First-principles data

With mBJ, we obtain for cristobalite-like boron phosphate (under biaxial strain of +1.6% in the (001) plane, other dimensions fixed) a mean electron mass of 0.70 electron masses.
Calculations on Mg2CdZnS4 [Pm] with DFT (PBEsol) yield a mean electron mass of 0.19 electron masses.
In the lab, TiO2 (anatase, I41/amd) shows an electron mass of 1 m_e (single crystal). With DFT (PBEsol), we obtain for TiO2 [Fd-3m] a mean electron mass of 0.94 electron masses.
In experiments on Bi2Te3 (R-3m), the electron mass is 0.58 m_e (tetradymite, density-of-states). Calculations on bismuth telluride (Bi2Te3) [R-3m] with r2SCAN+D4 yield a mean electron mass of 0.13 electron masses.